Calculated properties

calcium iron fluoride CaFeF5 (P2_1/c, #14) by Boltzmann equation in r²SCAN+U (remark: without scattering by spins) -> κL,max/κL,min at 300 K from the r²SCAN+U phonon BTE 1.18, r2SCAN+U BTE phonon thermal conductivity κph in the direction of poorest heat conduction at 300 K 1.62 W/m-K, isotropically averaged lattice contribution to the thermal conductivity at 300 K (DFT+U, r2SCAN functional) 1.80 W/m-K
SiB2S3 (Im-3, #204) by a learned potential, at 300 K with vibrations, on a structure that the potential relaxed and DFT didn't -> V(300 K) from an ML potential including phonons 20.87 Å^3/atom
lithium tin germanide Li6SnGe (P4/mmm, #123), spin-orbit: if heavy by Eliashberg theory (on r²SCAN's linear response, with PBEsol's spin-orbit correction) -> ξ0 (clean limit, r2SCAN + any SOC correction) 892 nm, product λ⟨ω²⟩ of EPC constant and mean square phonon frequency in r2SCAN, with any SOC correction 315 meV²
gold tantalum oxide AuTaO3 (R3c, #161) by r²SCAN+rVV10 -> average volume per atom 12 Å^3/atom
thorium platinum silicide ThPt4Si (P6/mmm, #191) by PBEsol -> compression modulus 209 GPa
K5Re(CN)6(2 2 -1) (C2/m, #12) by r²SCAN+rVV10 (remark: may be polar) -> E_surf 0.5 J/m^2
LaNiAsO6 (P-6c2) by r²SCAN, Reuss's bound at 300 K -> bulk modulus in the Reuss approximation at T = 300 K from the r2SCAN meta-GGA 160.1 GPa
calcium aluminum silicide Ca2Al3Si5 (Pm, #6) by r2SCAN -> net magnetization 0.0 μB per atom
tin bismuth antimonide SnBi3Sb6 (R-3m, #166) by r²SCAN+rVV10 -> elastic shear modulus 19 GPa, elastic modulus 48 GPa
CdInGaSnP4 (I-4, #82) by HSE06 -> calculated energy band gap 1.5 eV
CuAl2-type Ta2Ni by Meep, on r²SCAN -> dense-line contrast of the mask 93.1 %, two-pitch best-focus delta of the mask 8.1 nm
lithium manganese telluride Li3Mn5Te8 (P-4m2, #115), double counting: fixed, bands: r2scan, kelvin: 600, wavelength: 5000 by r²SCAN+DMFT at 600 K with no U on the anions and a fixed double counting -> PM-phase bandgap Eg in the DMFT calculation of optical spectra 0.0 eV, R(5000 nm) from DMFT 72 %, DMFT-calculated linear absorption coefficient for 5000 nm light 15.0 per μm, conductivity spectral weight from 0 to 0.5 eV in DMFT, normalised to its band-theory value 76 %, share of incident solar energy absorbed by a flat surface in DMFT 70 %, T_vis of a 10 nm metal film from DMFT 57 %
magnesium gallium nitride Mg3GaN3 (R3m, #160) by r2SCAN -> compression modulus 133 GPa
barium aluminum oxide Ba4Al6O13 (I-43m, #217), temperature: 1000, phases: crystal by r2SCAN -> mean atomic volume of the crystalline phase from first-principles MD at 1000 K 17.89 Å^3/atom
copper cadmium phosphide Cu2CdP8 (P-1, #2) by r²SCAN+rVV10 -> compression modulus 79 GPa
barium osmium boride BaOs4B4 (P4_2/n, #86) by r²SCAN, with independent particles -> k (film, λ = 193 nm) 1.91, refractive index n of the film at 193 nm 1.78, absorber thickness for OD = 3 at λ = 193 nm 56 nm